DFT results

TiMo3CN3 in P3m1; PET-OMAD-S (machine-learned potential); bulk modulus 318 GPa
Ge2ZrTiO6 in Pmm2; SevenNet-l3i5 (machine-learned potential); lowest optical phonon at the zone centre (negative if imaginary) -147.9 cm⁻¹